Calculated properties

PbAsO3Br (R-3); HSE06+D3; computed lowest direct bandgap: 3.68 eV; ρ: 6.46 g cm⁻³; decomposition energy ΔE_d (compound minus competing phases): 15 meV/atom
Sn2SiO4 (C2/c); r2SCAN+rVV10; net magnetization: 0.00 Bohr magnetons per atom
cubic AcInTe2 (Fm-3m), (111) surface; r2SCAN+rVV10; surface energy γ: 0.46 J m-2
Cu6GaAl (Fm-3m), (111) surface; RPBE (remark: on the Cu3Al side of (111), nearest to Cu); dissociative adsorption barrier of gas-phase H2 (RPBE): 0.89 eV; H2 dissociation TS energy (RPBE): 0.89 eV
Cd4BeTe5 (Imm2); DFT-HSE06; computed band gap: 1.78 eV
crystal of SnO grown at anion share 1 and a temperature of 300 °C, with sodium doping of 10^18.8 per cm³; our DFT code (r2SCAN); log10 of the free hole concentration p in cm⁻³: 19.38; acceptor ionization energy: 0.0606 eV; supersaturation expressed as a chemical potential difference: -0.0472 eV
GeO2, doped with 10^15 cm⁻³ In, grown at 1050 °C with anion share 1 and 10^0 bar of hydrogen, annealed at 750 °C; VASP (PBEsol with hybrid band edges) (remark: hydrogen from H2 or its compound with the anion, whichever gives it the lower chemical potential); acceptor ionization energy: 0.112 eV
magnesium oxide (MgO); DFT-HSE06; computed lowest direct bandgap: 6.54 eV [measured: band gap 7.8 eV (direct)]